First-principles data

tetragonal Cu2HgSnTe4 [No. 121], Cr-on-Sn substitution (Cr_Sn), 1-in-4 replacement
functional: r2SCAN
remark: doubtful: the moment doesn't fit the electron count, so bands are partly filled on this k-mesh
net spin magnetic moment per cell: 2.202 μ_B
largest on-site spin moment: 3.367 μ_B

cubic pyrochlore calcium pyroniobate, Cu-on-Nb substitution (Cu_Nb), 1-in-8 replacement
functional: r²SCAN+rVV10
remark: doubtful: the moment doesn't fit the electron count, so bands are partly filled on this k-mesh
net spin magnetic moment per cell: 0.667 μ_B
largest on-site spin moment: 0.229 μ_B

tetragonal TiPtO4 [No. 109], P-on-O substitution (P_O) (next to 2 Pt and 1 Ti), 1-in-24 replacement
functional: LDA
remark: doubtful: the moment doesn't fit the electron count, so bands are partly filled on this k-mesh
net spin magnetic moment per cell: 0.777 μ_B
largest on-site spin moment: 0.343 μ_B

trigonal BaBr2 (barium dibromide) [No. 157], neutral Ba vacancy (V_Ba) (site 2 of 2), calculated in a cell of 27 atoms
functional: vdW-DF-C09
remark: doubtful: the moment doesn't fit the electron count, so bands are partly filled on this k-mesh
net spin magnetic moment per cell: 1.854 μ_B
largest on-site spin moment: 0.219 μ_B

scheelite-type BaWO4 [I41/a], Gd substituting for W, 1 in 4
functional: PBEsol
net spin magnetic moment per cell: 4 μ_B
largest on-site spin moment: 6.589 μ_B

Ag2FeSnS4 [Fmm2], Bi substituting for Sn, 1 in 4
functional: r2SCAN
remark: doubtful
net spin magnetic moment per cell: 0.406 μ_B
largest on-site spin moment: 3.371 μ_B

Sr3Cr2O8 [C2], neutral Sr vacancy (10-fold site), 26-atom cell
functional: r²SCAN+rVV10
net spin magnetic moment per cell: 2 μ_B
largest on-site spin moment: 0.874 μ_B

hexagonal SnGe2C [No. 187], neutral C self-interstitial (C_i), calculated in a cell of 32 atoms
functional: PBEsol
remark: doubtful: the run may have ended in a false, metastable or unconverged electronic or spin state
net spin magnetic moment per cell: 0.497 μ_B

tetragonal ZnInAlTe4 [No. 82], Zr-on-In substitution (Zr_In), 1-in-5 replacement
functional: r²SCAN+D3(BJ)
net spin magnetic moment per cell: 1 μ_B
largest on-site spin moment: 0.631 μ_B

corundum-type diindium trisulfide, As-on-S substitution (As_S), 1-in-18 replacement
functional: LDA
remark: doubtful: the moment doesn't fit the electron count, so bands are partly filled on this k-mesh
net spin magnetic moment per cell: 1.125 μ_B
largest on-site spin moment: 0.606 μ_B

trigonal In2Al4P3Sb3 [No. 156], Zn-on-In substitution (Zn_In) (next to 3 P and 1 Sb), 1-in-8 replacement
functional: SOGGA11
remark: doubtful
net spin magnetic moment per cell: 0.422 μ_B
largest on-site spin moment: 0.033 μ_B

rhombohedral MgNi4O8 [No. 166], Co-on-Ni substitution (Co_Ni) (site 2 of 2), 1-in-8 replacement
functional: PBEsol
remark: doubtful: the moment doesn't fit the electron count, so bands are partly filled on this k-mesh
net spin magnetic moment per cell: 2.668 μ_B
largest on-site spin moment: 1.518 μ_B

triclinic CaSi2O5 [No. 2], Sb-on-Si substitution (Sb_Si) (site 5 of 5), 1-in-8 replacement
functional: LDA
net spin magnetic moment per cell: 1 μ_B
largest on-site spin moment: 0.208 μ_B

tetragonal LiGaO2 (lithium metagallate) [No. 122], neutral Li vacancy (V_Li), calculated in a cell of 32 atoms
functional: PBEsol
net spin magnetic moment per cell: 1 μ_B
largest on-site spin moment: 0.210 μ_B

monoclinic CdZnSiO4 [No. 8], neutral Zn vacancy (V_Zn) (6-fold site), calculated in a cell of 28 atoms
functional: PBEsol
net spin magnetic moment per cell: 1.999 μ_B
largest on-site spin moment: 0.401 μ_B

ZrF4 (zirconium(IV) fluoride), neutral F vacancy (V_F) in a sheet, calculated in a cell of 40 atoms
functional: PBEsol
net spin magnetic moment per cell: 1 μ_B
largest on-site spin moment: 0.103 μ_B

baddeleyite-type TaNO, In-on-Ta substitution (In_Ta), 1-in-8 replacement
functional: r2SCAN
net spin magnetic moment per cell: 2 μ_B
largest on-site spin moment: 0.398 μ_B

cubic RaO (radium oxide) [No. 225], La-on-Ra substitution (La_Ra), 1-in-16 replacement
functional: r2SCAN
remark: doubtful: the moment doesn't fit the electron count, so bands are partly filled on this k-mesh
net spin magnetic moment per cell: 0.774 μ_B
largest on-site spin moment: 0.023 μ_B

CaZnO2 [Pnma], Ag substituting for Ca, 1 in 8
functional: r2SCAN
net spin magnetic moment per cell: 1 μ_B
largest on-site spin moment: 0.358 μ_B

hexagonal Ga3P2As [No. 186], Hg-on-Ga substitution (Hg_Ga) (next to 1 As and 3 P), 1-in-24 replacement
functional: LDA
remark: doubtful
net spin magnetic moment per cell: 0.000 μ_B
largest on-site spin moment: 0.000 μ_B

wurtzite MgSe [P63mc], Bi substituting for Mg, 1 in 24
functional: AM05
net spin magnetic moment per cell: 1 μ_B
largest on-site spin moment: 0.557 μ_B

trigonal InSnVBr6 [No. 149], Hg-on-In substitution (Hg_In), 1-in-6 replacement
functional: r²SCAN50
net spin magnetic moment per cell: 11 μ_B
largest on-site spin moment: 2.648 μ_B

monoclinic Nb2O5 (diniobium pentoxide) [No. 12], Co-on-Nb substitution (Co_Nb), 25% Co-doped
functional: HSE06
net spin magnetic moment per cell: 2 μ_B
largest on-site spin moment: 1.448 μ_B

trigonal ordered ZnSe0.125Te0.875 [No. 156], neutral H in an interstitial position (H_i), calculated in a cell of 48 atoms
functional: PBEsol
remark: doubtful: the moment doesn't fit the electron count, so bands are partly filled on this k-mesh
net spin magnetic moment per cell: 0.521 μ_B
largest on-site spin moment: 0.128 μ_B

GaN (gallium mononitride), Ca-on-Ga substitution (Ca_Ga), 1-in-18 replacement
functional: r2SCAN
net spin magnetic moment per cell: 0.999 μ_B
largest on-site spin moment: 0.152 μ_B

hexagonal Ta2NbVN4 [No. 187], Fe-on-vanadium substitution (Fe_V), 1-in-4 replacement
functional: BEEF-vdW
remark: doubtful: the moment doesn't fit the electron count, so bands are partly filled on this k-mesh
net spin magnetic moment per cell: 2.87 μ_B
largest on-site spin moment: 2.849 μ_B

ordered Hf0.75Ti0.25S1.25Se0.75, neutral Se vacancy (V_Se) (site 3 of 3) in a sheet, calculated in a cell of 36 atoms
functional: PBEsol
remark: doubtful: the moment doesn't fit the electron count, so bands are partly filled on this k-mesh
net spin magnetic moment per cell: 0.998 μ_B
largest on-site spin moment: 0.196 μ_B

monoclinic Cu2SiS3 [Cc], V substituting for Si, 25% V
functional: mTASK
net spin magnetic moment per cell: 1 μ_B
largest on-site spin moment: 1.889 μ_B

monoclinic ScMoO4F [No. 12], neutral F self-interstitial (F_i), calculated in a cell of 28 atoms
functional: LDA
net spin magnetic moment per cell: 1 μ_B
largest on-site spin moment: 0.214 μ_B

trigonal ordered Mg0.5Cd0.5S0.5Se0.5 [No. 156], neutral H in an interstitial position (H_i), calculated in a cell of 48 atoms
functional: r2SCAN
remark: doubtful: the moment doesn't fit the electron count, so bands are partly filled on this k-mesh
net spin magnetic moment per cell: 0.778 μ_B
largest on-site spin moment: 0.062 μ_B

Sc6WO12 [R-3], Na substituting for Sc, 8.33% Na
functional: MGGAC
net spin magnetic moment per cell: 1.997 μ_B
largest on-site spin moment: 0.519 μ_B

kotoite-type Co3B2O6, Al-on-Co substitution (Al_Co) (site 1 of 2), 1-in-12 replacement
functional: SOGGA11
remark: not the ground state
net spin magnetic moment per cell: 32 μ_B
largest on-site spin moment: 2.613 μ_B